First-principles data

## GeBiSbSe4, substitutional Sn impurity at the Sb site in a sheet, 1 of 4 replaced
PBEsol results
energy of substitution: -0.4 eV

## RhPtO4 (space group P3m1, trigonal), substitutional F impurity at the O site (site 2 of 4), 1 of 16 replaced
SevenNet-l3i5 (machine-learned potential) results
remark: doubtful: it includes the strain energy of another functional's geometry
energy of substitution: -0.3 eV

## Sc2Ge2Te5 (space group P-3m1, trigonal), substitutional Al impurity at the Ge site, 1 of 8 replaced
rVV10 results
energy of substitution: 0.0 eV

## ordered Hf0.5Ti0.5O2 (space group I-4m2, tetragonal), substitutional Pd impurity at the Ti site, 1 of 5 replaced
PBEsol results
energy of substitution: 9.0 eV

## Ta2Si (space group I4/mcm, tetragonal), substitutional Ni impurity at the Si site, 1 of 8 replaced
PBE results
remark: doubtful: it includes the strain energy of another functional's geometry
energy of substitution: 0.3 eV

## B6N5P (space group Cm, monoclinic), substitutional C impurity at the N site (site 3 of 5), 1 of 15 replaced
PBE results
remark: doubtful
energy of substitution: 1.1 eV

## Ag2Se (space group P212121), Bi substituting for Se, 1 in 8
SevenNet-l3i5 (machine-learned potential) results
energy of substitution: 0.6 eV

## Mn3Ge (space group P6_3/mmc, hexagonal), substitutional Al impurity at the Ge site, 1 of 6 replaced
PBE results
remark: doubtful
energy of substitution: 0.1 eV

## LiAlO2 (space group P41212), Mg substituting for Li, 1 in 8
PBEsol results
energy of substitution: 1.8 eV

## Nb2CP MAX phase, substitutional Mo impurity at the Nb site, 1 of 16 replaced
r2SCAN results
energy of substitution: 1.4 eV

## ordered Ge0.5Si0.5O2 (space group Cmmm, orthorhombic), substitutional In impurity at the Ge site, 1 of 4 replaced
LDA results
remark: doubtful: it includes the strain energy of another functional's geometry
energy of substitution: 3.5 eV

## C16 Zr2Ni (space group I4/mcm), Au substituting for Ni, 1 in 8
PBEsol results
remark: doubtful: it includes the strain energy of another functional's geometry
energy of substitution: 0.0 eV

## ordered Ga0.75Al0.25P0.5Sb0.5 (space group Cm, monoclinic), substitutional Sn impurity at the Sb site (next to 2 Al and 2 Ga), 1 of 8 replaced
r2SCAN results
remark: doubtful
energy of substitution: 1.0 eV

## SnSi2CGe2 (space group P3m1, trigonal), substitutional B impurity at the C site, 1 of 4 replaced
PBEsol results
remark: doubtful
energy of substitution: -0.8 eV

## θ-Al2O3 (space group C2/m, monoclinic), substitutional Ga impurity at the Al site (4-fold site), 1 of 12 replaced
LDA results
energy of substitution: 2.9 eV

## Si8C7Ge (space group Pm, monoclinic), substitutional Ga impurity at the Si site (site 1 of 8), 1 of 16 replaced
PET-OMAD-S (machine-learned potential) results
energy of substitution: 0.8 eV